First-principles data

Compound & Symmetry & System & Method & max. long-lived d moment (PM state) [Bohr magnetons] & Maximum short-time (τ = 0) d-shell moment [Bohr magnetons] \\
\hline
Cs$_{2}$NaVI$_{6}$ & P-3m1 & strained +4.5% in shear between [1-100] and [0001] & PBEsol+DMFT & 2.179 & 2.432 \\
MnRu$_{2}$Al$_{3}$ & P4/mmm & lattice fixed to that of MnFe$_{2}$Al$_{3}$ & PBEsol+DMFT & 2.039 & 2.604 \\
Fe$_{2}$Ni$_{3}$Cu & P4/mmm & -0.75% equibiaxial strain in (110) & PBEsol+DMFT & 2.079 & 2.499 \\
AlCoO6Sr & P-31c & on the lattice of SrCoGaO6 & PBEsol+DMFT & 1.511 & 2.188 \\